Simulation summary

crystal & space group & system & functional & result \\
\hline
FeIr5 & Cmmm & +2.4% [100] uniaxial strain, lateral dimensions fixed & PBEsol & DOS within ~0.4 eV of EF 1.089 states/eV per atom; Γ-point frequency of the computational cell's topmost phonon branch 212.8 1/cm; maximum site-projected spin moment 2.349 Bohr magnetons; total energy per atom referenced to zero strain 12.12 meV atom⁻¹; uniaxial stress (+ tensile, − compressive) 11.53 GPa \\
PdAu & R-3m & - & r2SCAN+rVV10 & DOS within ~0.4 eV of EF 0.765 states/eV per atom \\
RuAl5 & I4/mcm & lattice parameters set to CoAl5 values & WC & DOS within ~0.4 eV of EF 0.415 states/eV per atom \\
Ga6N2P2SbAs & P1 & - & r2SCAN+SOC & DOS within ~0.4 eV of EF 0.044 states/eV per atom \\